CuAu-type In$_{0.5}$Ga$_{0.5}$As, S dopant on an As site next to a H interstitial ($\mathrm{S_{As}}$–$\mathrm{H_{i}}$), an ordered alloy | HSE06 | net magnetic moment of the defect with charge +2 0 Bohr magnetons | net magnetic moment of the defect with charge 0 0 Bohr magnetons
bulk 2H-WSe$_{2}$, F interstitial migration, 1- charge state | RPA+ on r2SCAN's orbitals (remark: r2SCAN's barrier changed by -0.10 eV from the smaller supercell to the larger, so it may not be converged in the cell's size; this method missed its lab check) | migration energy barrier E$_{m}$ within the (0 0 1) plane 1.36 eV
La5Pt2O12 (space group C2/m), (11-2) surface, ending in O over PtO4, O and 5 La | r2SCAN | Δz of surface O (positive away from the slab center) -0.09 angstrom
spinel ZnGa2O4 (space group Fd-3m), (110) surface, ending in half a plane of O over half a plane of Ga, half a plane of O and ZnGaO2, from the bulk band edges | HSE06 | electron affinity (EA) 4.11 eV
Mg$_{0.246}$Ca$_{0.754}$O (space group Fm$\bar{3}$m), randomly mixed alloy | HSE06 | theoretical bandgap energy 5.68 eV
lithium manganese iodide (LiMnI$_{4}$) (space group P2/m) | r2SCAN+U+rVV10 | atomic volume 31.9 Å³ per atom
double perovskite Sr$_{2}$GdSbO$_{6}$(001) slab, top layer 2 O, then GdSb, from the bulk band edges | HSE06 | VBM depth below vacuum 6.45 eV
CrTi2O5 (space group P-1) | r2SCAN+U | minimum Ti–O interatomic distance 1.81 angstrom | minimum Cr–O interatomic distance 1.98 angstrom
strontium calcium tin telluride (SrCa$_{2}$SnTe$_{4}$) (space group P2/m), (001) surface, top layer half a layer of SrSn, then 2 Te, from the bulk band edges | HSE06 | VBM depth below vacuum 3.44 eV
Tl (space group Im-3m), (100) surface, ending in half a plane of Tl over Tl | r2SCAN | Δz of surface Tl (positive away from the slab center) -0.42 angstrom
4H-SiC, Te–vacancy pair moving on the Si sublattice, 2- charge state | HSE06 (remark: this method missed its lab check) | migration energy barrier E$_{m}$ within the (0 0 1) plane 4.61 eV
TmAgSe2 (space group P212121), Ag on Tm's site | r2SCAN with HSE06 band edges (remark: further charges may be stable; 4f levels left out) | (-/2-) charge transition level above the VBM 0.21 eV | (-/2-) charge transition level below the CBM 1.84 eV
Cu$_{2}$HgSiTe$_{2}$Se$_{2}$(111) slab (space group Fmm2), top layer half a layer of Hg, then Te, from the bulk band edges | HSE06 | electron affinity (EA) 4.18 eV
platinum tin selenide (PtSnSe) (space group Pca2$_{1}$), As dopant on a Se site (AsSe), in the growth that favours it most | r2SCAN with HSE06 band edges | defect formation enthalpy with the Fermi energy at midgap 0.59 eV
β-Ga$_{2}$O$_{3}$, F dopant on an O site next to a Ti dopant on a Ga site (FO–TiGa) | HSE06 (remark: shallow levels aren't counted) | most positive stable net charge 2 e | most negative stable charge state 1 e
Mg$_{13}$Co intermetallic (space group C2/m), (001) surface, top layer half a layer of Mg, then Mg and 2 Mg | r2SCAN | E$_{surf}$ 0.88 J/m^2
SrTi(PO$_{4}$)$_{2}$(101) slab (space group C2/m), top layer 2 O, then 2 O and P | r2SCAN | E$_{surf}$ 0.66 J/m^2
1T-HfSe$_{2}$, Se vacancy defect (VSe), in the growth that favours it most | r2SCAN+rVV10 with HSE06 band edges (remark: further charges may be stable) | defect formation enthalpy with the Fermi energy at midgap 1.09 eV
EuAu2Si2 (space group I4/mmm), (001) surface, ending in half a plane of Eu over Si | r2SCAN | Δz of surface Eu (positive away from the slab center) -0.28 angstrom
Cs2Li3I5 (space group C2/m), (010) surface, ending in Cs2Li3I5 over Cs2Li3I5, from the bulk band edges | HSE06 | VBM depth below vacuum 6.15 eV
Ba$_{2}$Ca(HPO$_{4}$)$_{2}$(H$_{2}$PO$_{4}$)$_{2}$(011) slab (space group P2$_{1}$/c), top layer BaHO$_{2}$, then HO, from the bulk band edges | HSE06 | electron affinity (EA) 0.50 eV
MnPS$_{3}$ (space group P$\bar{3}$1m) | r2SCAN+rVV10 | total magnetic moment per atom 0.00 μB per atom
tantalum cobalt carbide (Ta$_{4}$Co$_{2}$C) (space group Fd$\bar{3}$m), neutral C vacancy defect (VC), C-rich | r2SCAN | defect formation enthalpy ΔH$_{f}$ 2.77 eV
Ca2BiGaO6 (space group P21/c), Cr on Bi's site | HSE06 | (0/-) charge transition level above the VBM 1.68 eV | (0/-) charge transition level below the CBM 1.07 eV | (-/2-) charge transition level above the VBM 2.47 eV | (-/2-) charge transition level below the CBM 0.28 eV
Cu$_{2}$Zn$_{0.25}$Fe$_{0.75}$GeSe$_{4}$ (space group I$\bar{4}$2m), randomly mixed alloy | r2SCAN | formation energy per atom -0.35 eV per atom
monoclinic ZrO$_{2}$, Si dopant on a Zr site next to a F interstitial ($\mathrm{Si_{Zr}}$–$\mathrm{F_{i}}$) | r2SCAN (remark: some electrons of Si_Zr–F_i(-3) may be the host's own; Si_Zr–F_i can rearrange into a lower defect) | metastable (2-/3-) charge transition level above the VBM 4.26 eV
CaB6O10 (space group P21/c), neutral O vacancy, site 4e at 0.37 0.64 0.4, O-rich | r2SCAN | E$_{f}$ (unrelaxed) 7.02 eV | change in net magnetic moment 0.0 Bohr magnetons
K2LiGaF6 (space group Fm-3m), self-trapped electron | r2SCAN | trapping energy 1.52 eV | energy level below the conduction band minimum 4.26 eV | strain energy of the distorted lattice 2.74 eV
potassium manganese sulfide (K$_{2}$Mn$_{3}$S$_{4}$) (space group P2/c), (001) surface, top layer half a layer of KMn, then S, from the bulk band edges | HSE06 | electron affinity (EA) 1.04 eV
scandium tungsten oxide (Sc$_{3}$WO$_{7}$) (space group C222$_{1}$), (110) surface, top layer half a layer of O, then 2 O and O, from the bulk band edges | r2SCAN+U | electron affinity (EA) 4.30 eV
magnesium titanium oxide (Mg$_{2}$Ti$_{3}$O$_{8}$) (space group P6$_{3}$mc), Al dopant on a Mg site (AlMg), site 2b at 1/3 2/3 0.39, in the growth that favours it most | r2SCAN with HSE06 band edges (remark: further charges may be stable) | defect formation energy ΔH$_{D}$,q (q = +1, E$_{F}$ = E$_{V}$) -3.90 eV
ordered AgGaTe$_{0.5}$S$_{1.5}$(20$\bar{1}$) slab (space group C2), top layer S, then Ga and, on the other side, top layer Ag, then S | r2SCAN | average surface formation energy 0.37 J/m^2 | mean tensile surface stress averaged over in-plane directions -0.2 N/m